First-principles data

With r2SCAN with HSE06 band edges, we obtain for the point defect Na(C) in 4H-SiC (at the 2b Wyckoff position, CN = 4 (Si), d_avg = 1.88 Å, growth conditions most favourable for incorporation, Δμ(Na) = -0.14 eV, Δμ(C) = -0.59 eV, zero = pure element) (remark: not converged with the cell's size; not checked against measurements) a formation energy in the +2 charge state with the Fermi level at the valence band maximum of 5.38 eV, a formation energy in the -1 charge state with the Fermi level at the valence band maximum of 11.87 eV and a formation energy in the -2 charge state with the Fermi level at the valence band maximum of 15.30 eV. With r2SCAN+rVV10 with HSE06 band edges, we obtain for the point defect La(Ge) in cristobalite-like GeSe2 (space group I-42d) (growth conditions chosen to minimise the dopant's formation energy, chemical potentials of -5.53 eV (La) and -0.32 eV (Ge) referenced to the elements) (remark: not converged with the cell's size; not checked against measurements) a formation energy in the +1 charge state with the Fermi level at the valence band maximum of 2.28 eV, a formation energy in the -1 charge state with the Fermi level at the valence band maximum of 3.62 eV and a defect formation enthalpy with the Fermi energy at midgap of 2.44 eV. With r2SCAN+rVV10 with HSE06 band edges + a hydrogenic model with r2SCAN's band mass, we obtain for the point defect F(i) in In4AsP3 (space group P-43m) (ordered alloy, at the chemical-potential limit that minimizes the defect formation energy, μ_F = -3.55 eV referenced to the element) (remark: a lower state may be missing; not checked against measurements) a formation energy in the 0 charge state with the Fermi level at the valence band maximum of 1.29 eV. With HSE06, we obtain for As on O's site in ZrO2 (space group Pca21) (on the 4a site with 3 Zr + 1 O neighbours at a mean 2.23 Å, with the pure elements as reservoirs) (remark: an unsure finite-size correction; not checked against measurements) a formation energy in the +5 charge state with the Fermi level at the valence band maximum of -4.59 eV. With r2SCAN with HSE06 band edges, we obtain for the point defect Y(Sn) in cassiterite (SnO2) (Δμ_Y = 0 eV, Δμ_Sn = 0 eV, relative to the elemental phases) (remark: not checked against measurements) a formation energy in the +1 charge state with the Fermi level at the valence band maximum of -1.80 eV, a formation energy in the -1 charge state with the Fermi level at the valence band maximum of -1.29 eV and a defect formation enthalpy with the Fermi energy at midgap of -2.71 eV. With r2SCAN with HSE06 band edges, we obtain for interstitial Mo in zinc-blende GaP (space group F-43m) (in the growth that favours it most, with chemical potentials relative to the elements of -0.47 eV for Mo) (remark: a lower state may be missing; the defect may not keep this charge in a larger cell; not checked against measurements) a formation energy in the -1 charge state with the Fermi level at the valence band maximum of 6.72 eV. Calculations on In on Hf's site in HfO2 (space group P42/nmc) (in the growth that favours it most, with chemical potentials relative to the elements of -2.98 eV for In and -9.07 eV for Hf) with r2SCAN with HSE06 band edges (remark: not checked against measurements) yield a formation energy in the -1 charge state with the Fermi level at the valence band maximum of 2.98 eV, a formation energy in the -2 charge state with the Fermi level at the valence band maximum of 8.59 eV, a formation energy in the -3 charge state with the Fermi level at the valence band maximum of 13.58 eV and a defect formation enthalpy with the Fermi energy at midgap of -0.21 eV. With r2SCAN with HSE06 band edges, we obtain for the point defect Ru(C) in diamond (C) (growth conditions chosen to minimise the dopant's formation energy, chemical potentials of 0 eV (Ru) and 0.12 eV (C) referenced to the elements) (remark: not converged with the cell's size; not checked against measurements) a formation energy in the +1 charge state with the Fermi level at the valence band maximum of 8.86 eV, a formation energy in the 0 charge state with the Fermi level at the valence band maximum of 9.21 eV, a formation energy in the -1 charge state with the Fermi level at the valence band maximum of 14.18 eV and a defect formation enthalpy with the Fermi energy at midgap of 9.21 eV. With r2SCAN with HSE06 band edges, we obtain for the point defect P(i) in tetragonal MgF2 (growth conditions chosen to minimise the dopant's formation energy, P chemical potential 0 eV referenced to the element) (remark: a lower state may be missing; not checked against measurements) a formation energy in the +1 charge state with the Fermi level at the valence band maximum of 1.60 eV, a formation energy in the 0 charge state with the Fermi level at the valence band maximum of 7.45 eV, a formation energy in the -1 charge state with the Fermi level at the valence band maximum of 13.93 eV, a formation energy in the -2 charge state with the Fermi level at the valence band maximum of 22.01 eV and a defect formation enthalpy with the Fermi energy at midgap of 6.34 eV. Calculations on the point defect Pt(Ga) in wurtzite GaN (space group P6_3mc) (growth conditions chosen to minimise the dopant's formation energy, chemical potentials of -1.36 eV (Pt) and -0.27 eV (Ga) referenced to the elements) with r2SCAN with HSE06 band edges (remark: not checked against measurements) yield a formation energy in the +2 charge state with the Fermi level at the valence band maximum of 4.95 eV, a formation energy in the +1 charge state with the Fermi level at the valence band maximum of 5.61 eV, a formation energy in the 0 charge state with the Fermi level at the valence band maximum of 6.76 eV, a formation energy in the -1 charge state with the Fermi level at the valence band maximum of 9.21 eV, a formation energy in the -2 charge state with the Fermi level at the valence band maximum of 12.32 eV and a defect formation enthalpy with the Fermi energy at midgap of 6.76 eV. Calculations on the point defect C(O) in tetragonal perovskite BaTiO3 (2c site, 2 Ti neighbors, mean distance 1.99 Å, chemical potentials giving the lowest formation energy: Δμ(C) = 0 eV, Δμ(O) = -4.55 eV (elemental references)) with r2SCAN with HSE06 band edges (remark: the perfect host is probably unstable at 0 K; not checked against measurements) yield a formation energy in the -2 charge state with the Fermi level at the valence band maximum of 8.27 eV. With r2SCAN+rVV10 with HSE06 band edges, we obtain for Sc on Hf's site in 1T-HfS2 (space group P-3m1) (in the growth that favours it most, with chemical potentials relative to the elements of -5.31 eV for Sc and -5.1 eV for Hf) (remark: not checked against measurements) a formation energy in the +1 charge state with the Fermi level at the valence band maximum of 1.71 eV, a formation energy in the -1 charge state with the Fermi level at the valence band maximum of 1.15 eV and a defect formation enthalpy with the Fermi energy at midgap of 0.22 eV. With r2SCAN+rVV10 with HSE06 band edges, we obtain for the point defect Zn(W) in 2H-WSe2 (growth conditions chosen to minimise the dopant's formation energy, chemical potentials of -1.66 eV (Zn) and -1.83 eV (W) referenced to the elements) (remark: a lower state may be missing; not checked against measurements) a formation energy in the -3 charge state with the Fermi level at the valence band maximum of 6.99 eV. Calculations on the point defect S(O) in sinoite (Si2ON2) (growth conditions chosen to minimise the dopant's formation energy, chemical potentials of -1.14 eV (S) and -4.66 eV (O) referenced to the elements) with r2SCAN with HSE06 band edges (remark: not converged with the cell's size; not checked against measurements) yield a formation energy in the 0 charge state with the Fermi level at the valence band maximum of 0.62 eV, a formation energy in the -1 charge state with the Fermi level at the valence band maximum of 7.08 eV, a formation energy in the -2 charge state with the Fermi level at the valence band maximum of 12.57 eV and a defect formation enthalpy with the Fermi energy at midgap of 0.62 eV. Calculations on the point defect Ta(Zn) in wurtzite ZnO (growth conditions chosen to minimise the dopant's formation energy, chemical potentials of -2.73 eV (Ta) and 0 eV (Zn) referenced to the elements) with r2SCAN with HSE06 band edges (remark: an unsure finite-size correction; not checked against measurements) yield a formation energy in the +3 charge state with the Fermi level at the valence band maximum of -4.92 eV and a defect formation enthalpy with the Fermi energy at midgap of -1.11 eV. With HSE06, we obtain for the point defect P(i) in h-BN (Δμ_i = 0 for all elements, relative to the elemental phases) (remark: a lower state may be missing; not checked against measurements) a formation energy in the -1 charge state with the Fermi level at the valence band maximum of 8.65 eV and a formation energy in the -2 charge state with the Fermi level at the valence band maximum of 13.57 eV. Calculations on Mg on Li's site in ferroelectric LiTaO3 (space group R3c) (in the growth that favours it most, with chemical potentials relative to the elements of -1.68 eV for Mg and -1.47 eV for Li) with r2SCAN with HSE06 band edges (remark: not checked against measurements) yield a formation energy in the +1 charge state with the Fermi level at the valence band maximum of -4.31 eV, a formation energy in the 0 charge state with the Fermi level at the valence band maximum of 0.86 eV and a defect formation enthalpy with the Fermi energy at midgap of -1.59 eV. With r2SCAN with HSE06 band edges + a hydrogenic model with r2SCAN's band mass, we obtain for the point defect Si(B) in cubic BAs (growth conditions chosen to minimise the dopant's formation energy, chemical potentials of -0.33 eV (Si) and -0.24 eV (B) referenced to the elements) (remark: not checked against measurements) a formation energy in the 0 charge state with the Fermi level at the valence band maximum of 2.65 eV. With r2SCAN with HSE06 band edges + a polaron self-interaction correction, we obtain for Ni on Pb's site in tetragonal PbTiO3 (space group P4mm) (in the growth that favours it most, with chemical potentials relative to the elements of 0 eV for Ni and -0.26 eV for Pb) (remark: not checked against measurements) a formation energy in the +1 charge state with the Fermi level at the valence band maximum of -0.08 eV. With r2SCAN with HSE06 band edges, we obtain for Ru on Zn's site in zinc-blende ZnSe (space group F-43m) (in the growth that favours it most, with chemical potentials relative to the elements of 0 eV for Ru and -0.92 eV for Zn) (remark: not checked against measurements) a formation energy in the +2 charge state with the Fermi level at the valence band maximum of 0.85 eV, a formation energy in the +1 charge state with the Fermi level at the valence band maximum of 1.34 eV, a formation energy in the 0 charge state with the Fermi level at the valence band maximum of 2.46 eV, a formation energy in the -1 charge state with the Fermi level at the valence band maximum of 4.20 eV and a defect formation enthalpy with the Fermi energy at midgap of 2.46 eV. With r2SCAN with HSE06 band edges + a polaron self-interaction correction, we obtain for the point defect Ca(Y) in C-type Y2O3 (8a site, 6-fold coordinated by O, average neighbour distance 2.28 Å, at the chemical potentials giving the lowest formation energy, μ_Ca = -5.31 eV and μ_Y = -8.04 eV referenced to the elements) (remark: not checked against measurements) a formation energy in the 0 charge state with the Fermi level at the valence band maximum of 1.57 eV. Calculations on the point defect As(Li) in ferroelectric LiNbO3 (growth conditions chosen to minimise the dopant's formation energy, chemical potentials of 0 eV (As) and -2.73 eV (Li) referenced to the elements) with r2SCAN with HSE06 band edges (remark: not checked against measurements) yield a formation energy in the +4 charge state with the Fermi level at the valence band maximum of -11.20 eV, a formation energy in the +3 charge state with the Fermi level at the valence band maximum of -7.47 eV, a formation energy in the +2 charge state with the Fermi level at the valence band maximum of -4.90 eV and a defect formation enthalpy with the Fermi energy at midgap of -1.14 eV. With r2SCAN with HSE06 band edges, we obtain for Ca on Sn's site in Zn2SnO4 (space group P4122) (in the growth that favours it most, with chemical potentials relative to the elements of -5.77 eV for Ca and -3.41 eV for Sn) (remark: not checked against measurements) a formation energy in the -1 charge state with the Fermi level at the valence band maximum of 5.19 eV, a formation energy in the -2 charge state with the Fermi level at the valence band maximum of 6.86 eV and a defect formation enthalpy with the Fermi energy at midgap of 3.55 eV. Calculations on the point defect B(Si) in C40 MoSi2 (growth conditions chosen to minimise the dopant's formation energy, chemical potentials of -0.05 eV (B) and -0.03 eV (Si) referenced to the elements) with r2SCAN with HSE06 band edges + a hydrogenic model with r2SCAN's band mass (remark: an unsure finite-size correction; not checked against measurements) yield a formation energy in the 0 charge state with the Fermi level at the valence band maximum of 1.29 eV.